Simulation summary

| Formula | Space group | Case | Functional | Remark | Result |
|---|---|---|---|---|---|
| CaCuFeGe2 | I-4m2 | +2.4% biaxial strain in the (001) plane | PBEsol+DMFT | not the ground state | largest lasting magnetic moment of any d shell in the paramagnetic regime 1.622 μB; max. instantaneous d moment 2.193 μB |
| Zr4TiCrN6 | C2/m | - | PBEsol+DMFT | - | largest lasting magnetic moment of any d shell in the paramagnetic regime 1.552 μB; max. instantaneous d moment 2.369 μB; quasiparticle mass enhancement 1/Z 2.267 |
| AgMnO₂ (silver manganese oxide) | P1̄, No. 2 | - | PBEsol+DMFT | - | largest lasting magnetic moment of any d shell in the paramagnetic regime 3.877 μB; max. instantaneous d moment 3.957 μB |
| MnAl2 | P4/mmm | on the lattice of MnGa2 | PBEsol+DMFT | - | largest lasting magnetic moment of any d shell in the paramagnetic regime 1.269 μB; max. instantaneous d moment 2.260 μB; quasiparticle mass enhancement 1/Z 2.755 |
| AuCu2GaS4 | I-42m | - | PBEsol+DMFT | - | largest lasting magnetic moment of any d shell in the paramagnetic regime 0.018 μB; max. instantaneous d moment 0.419 μB; quasiparticle mass enhancement 1/Z 1.006 |
| RuNi₂AlC (ruthenium nickel aluminum carbide) | P4/mmm, No. 123 | - | PBEsol+DMFT | - | largest lasting magnetic moment of any d shell in the paramagnetic regime 0.097 μB; max. instantaneous d moment 1.482 μB; quasiparticle mass enhancement 1/Z 1.210 |
| intermetallic MnPt₇ | I4/mmm, No. 139 | [001] axis strained uniaxially by +2.25% | PBEsol+DMFT | - | largest lasting magnetic moment of any d shell in the paramagnetic regime 4.166 μB; max. instantaneous d moment 4.245 μB |
| Ca4Ir2Rh2AlGa | C2 | - | PBEsol+DMFT | - | largest lasting magnetic moment of any d shell in the paramagnetic regime 0.000 μB; max. instantaneous d moment 1.044 μB; quasiparticle mass enhancement 1/Z 1.030 |